Within PET-OMAD-S (machine-learned potential), ordered Cd0.8Hg0.2S0.4Te0.6 (Cm, #8) is found to have an atomic volume of 30 A^3/atom.
The (110) face of lanthanum rhodium selenide (La3RhSe2) (I4/mmm, #139) (12.1 Å film) was studied in HSEsol (remark: doubtful: it includes the strain energy of another functional's geometry), where its surface energy equals 0.6 J/m².
Within rVV10, an ultrathin sheet of vanadium chromium selenide (V3CrSe8) (R-3m, #166) (2 layers) is found to have a cleavage energy Ecl of 0.5 J/m².
Si_Co^0 in hafnium cobalt silicide (HfCoSi) (P4/nmm, #129) (24-atom cell) was studied in r²SCAN, where its average outward displacement of the defect's nearest neighbors equals 0.111 Å and its maximum host-atom displacement equals 0.126 Å.